First-principles data

Formula, Space group, System, Functional, Remark, Result, observed
AlB2-type NbB2, -, "neutral Nb-site vacancy, 24-atom cell", GGA-PBEsol, -, mean outward displacement of first-shell atoms from the defect site -0.043 Å; maximum atomic displacement in the host lattice 0.044 Å, -
Ti2VPt, "Fm-3m, #225", "neutral Pt-site vacancy, 32-atom cell, from the pure elements", GGA-PBEsol, -, E_form 4.68 eV, -
ferroelectric orthorhombic ZrO2, -, "(100) surface plane, 7.9 Å film", GGA-PBEsol, -, theoretical bandgap energy 3.57 eV, bulk ZrO2 (phase not stated): band gap 5.8 eV
Al2BN3, "Cmc21, #36", "(100) surface plane, 13.4 Å film", DFT-LDA, -, electron affinity 2.35 eV, -
hafnon (HfSiO4), -, -, PBE0@PBE, -, theoretical max. energy gap near EF 8.068 eV; theoretical E_gap (HOMO-LUMO) 8.068 eV, HfSiO4 (amorphous): band gap 6.0 eV
Cu2Sb-type MnAlGe, P4/nmm, "(001) surface, 11.7 Å film", PW91, doubtful: it includes the strain energy of another functional's geometry, surface formation energy 1.21 J/m², -
L12 MnPt3, Pm-3m, "(111) surface, 11.3 Å film", r2SCAN meta-GGA, -, DOS near EF (about ±0.2 eV) 0.782 states/eV per atom; spin polarization near the Fermi level 12.52 %; maximum site-projected spin moment 4.265 μB, -
MgCd2ZnO4, P3m1, "(11-20) surface, 6.8 Å film", DFT-LDA, doubtful: it includes the strain energy of another functional's geometry, surface formation energy 1.16 J/m², -
RuCuAl4, R-3m, "neutral Ru vacancy, 24-atom cell", DFT-LDA, -, DOS near EF (about ±0.4 eV) 0.383 states/eV per atom, -
WCrSi4, "C2/m, #12", "(100) surface plane, 11.5 Å film", GGA-PBEsol, doubtful, theoretical bandgap energy 0.00 eV, -
In3AlGa2P3As3, "Cm, #8", "(010) surface plane, 18.3 Å film", GGA-PBE, doubtful: it includes the strain energy of another functional's geometry, surface formation energy 0.40 J/m², -
HfZrSe6, -, free-standing 2D crystal, WC, -, ΔHf -1.06 eV/atom, -